We ran r²SCAN on Ta on Ga's site in zinc-blende GaP [F-43m] (remark: this charge state isn't settled) and found that its Bader charge on Ta for defect charge state q = -1 is 1.31 e.
We ran r²SCAN on Ta at an interstitial site (Ta_i) in HfO4Zr [Cmmm, no. 65] and found that its Bader charge on Ta for defect charge state q = +5 is 2.96 e, its Bader charge on Ta for defect charge state q = +3 is 2.33 e, its Bader charge on Ta for defect charge state q = +2 is 1.95 e, its Bader charge on Ta for defect charge state q = +1 is 1.61 e, its Bader charge on Ta for defect charge state q = 0 is 1.29 e and its Bader charge on Ta for defect charge state q = -1 is 1.05 e.
When Ta at an interstitial site (Ta_i) in AsIn4P3 [P-43m, no. 215] (alloy with an ordered atomic arrangement) is calculated with r²SCAN+rVV10, the Bader charge on Ta for defect charge state q = +5 is 1.59 e, the Bader charge on Ta for defect charge state q = +4 is 1.46 e, the Bader charge on Ta for defect charge state q = +3 is 1.32 e and the Bader charge on Ta for defect charge state q = +2 is 1.24 e.
When Ta at an interstitial site (Ta_i) in β-N4Si3 is calculated with r²SCAN, the Bader charge on Ta for defect charge state q = +4 is 2.22 e, the Bader charge on Ta for defect charge state q = +3 is 1.93 e, the Bader charge on Ta for defect charge state q = +2 is 1.44 e, the Bader charge on Ta for defect charge state q = +1 is 1.04 e, the Bader charge on Ta for defect charge state q = 0 is 0.69 e and the Bader charge on Ta for defect charge state q = -1 is 0.32 e.
We ran r²SCAN on Ta on Ge's site in diamond-cubic Ge [Fd-3m] (remark: this charge state isn't settled) and found that its Bader charge on Ta for defect charge state q = +1 is 1.23 e.
When Ta incorporated on the Cd sublattice (Ta_Cd) in wurtzite CdS [P63mc, no. 186] is calculated with r²SCAN+rVV10, the Bader charge on Ta for defect charge state q = +3 is 2.17 e, the Bader charge on Ta for defect charge state q = +2 is 1.96 e and the Bader charge on Ta for defect charge state q = +1 is 1.70 e.
We ran r²SCAN on Ta incorporated on the Zn sublattice (Ta_Zn) in GaInO4Zn [R3m, no. 160] and found that its Bader charge on Ta for defect charge state q = +3 is 2.91 e.
When Ta on Hf's site in HfSiO4 [I41/amd] is calculated with r²SCAN, the Bader charge on Ta for defect charge state q = +1 is 3.13 e, the Bader charge on Ta for defect charge state q = 0 is 2.70 e and the Bader charge on Ta for defect charge state q = -1 is 2.21 e.
We ran r²SCAN on Ta incorporated on the In sublattice (Ta_In) in wurtzite InN [P63mc, no. 186] and found that its Bader charge on Ta for defect charge state q = +2 is 2.52 e.
We ran r²SCAN on Ta incorporated on the Ge sublattice (Ta_Ge) in argutite (GeO2) and found that its Bader charge on Ta for defect charge state q = +1 is 3.10 e.
When Ta at an interstitial site (Ta_i) in molybdenite (MoS2) [P63/mmc, no. 194] is calculated with r²SCAN+rVV10, the Bader charge on Ta for defect charge state q = +3 is 1.86 e and the Bader charge on Ta for defect charge state q = +2 is 1.65 e.
We ran r²SCAN on Ta at an interstitial site (Ta_i) in rutile O2Ti (remark: the guest may have taken a host atom's site) and found that its Bader charge on Ta for defect charge state q = +5 is 3.07 e.
When Ta on Ba's site in tetragonal BaTiO3 [P4mm] is calculated with r²SCAN (remark: the perfect host is probably unstable at 0 K), the Bader charge on Ta for defect charge state q = +3 is 2.97 e.
We ran r²SCAN+rVV10 on Ta incorporated on the Ge sublattice (Ta_Ge) in alpha-GeTe and found that its Bader charge on Ta for defect charge state q = +3 is 1.36 e, its Bader charge on Ta for defect charge state q = +2 is 1.29 e and its Bader charge on Ta for defect charge state q = +1 is 1.18 e.
When interstitial Ta in rhombohedral Sb2Te3 [R-3m] is calculated with r²SCAN+rVV10, the Bader charge on Ta for defect charge state q = +3 is 1.32 e, the Bader charge on Ta for defect charge state q = +2 is 1.28 e, the Bader charge on Ta for defect charge state q = 0 is 1.17 e and the Bader charge on Ta for defect charge state q = -1 is 1.12 e.
We ran r²SCAN on Ta incorporated on the Pb sublattice (Ta_Pb) in tetragonal O3PbTi [P4mm, no. 99] and found that its Bader charge on Ta for defect charge state q = +3 is 3.08 e.
When interstitial Ta in γ-InSe [R3m] is calculated with r²SCAN+rVV10 (remark: this charge state isn't settled), the Bader charge on Ta for defect charge state q = 0 is 1.25 e.
When Ta incorporated on the Al sublattice (Ta_Al) in Al7InN8 [Cm, no. 8] (ordered-alloy cell, site 4b, N coordination number 4, mean interatomic distance to these N atoms 1.90 Å) is calculated with r²SCAN, the Bader charge on Ta for defect charge state q = +2 is 2.55 e, the Bader charge on Ta for defect charge state q = +1 is 2.18 e and the Bader charge on Ta for defect charge state q = 0 is 1.79 e.